Compound & Case & Functional & Remark & Result \\
\hline
InGaZnO4 in a low-density amorphous state at 5.53 g/cm³ & Ga atom (bonded to 4 O; 3.00 Å from the defect) at interstitial H (charge +1; as a hydroxyl; nearest metals In at 2.6 Å, Zn at 2.7 Å, In at 2.8 Å, Ga at 3.0 Å and In at 3.1 Å) & DFT (r2SCAN) & such values missed their lab check; a learned potential made the glass & ⁷¹Ga quadrupolar coupling constant C_Q -13.5 MHz; electric field gradient asymmetry parameter 0.37 \\
amorphous In-Ga-O with In:Ga = 3:1 & Ga atom (bonded to 4 O at 1.83 to 1.91 Å) (the higher in coupling of 2 such), pristine, quenched model 3 & LAK on r2SCAN geometries & such values missed their lab check; a learned potential made the glass; the sign means little, as η is near 1 & ⁷¹Ga quadrupolar coupling constant C_Q 10.8 MHz \\